Within r²SCAN, a freestanding [110]-oriented nanowire, 0.56 nm in diameter, of platinum dialuminide (space group Fm3̄m) (periodic Al₄Pt₂ cell of 6 atoms, current parallel to the wire, at 300 K) (remark: not checked against measurements; partly reconstructed from the ideal cut; very sensitive to the Fermi level) is found to have a G_ball of 3.61 G₀, a conductance per unit cross-section in the ballistic limit of 1.14 ×10¹⁵ S/m², a per-area ballistic conductance ratio (G/A)/(G/A)_bulk of 1.28 and an electrical conductivity normalized to the bulk value for the same constant relaxation time of 0.838.